First-principles data

Task: estimate the GGA-PBE result for Li2EuGeS4 (I-42m).
Answer: ΔHf -1.23 eV per atom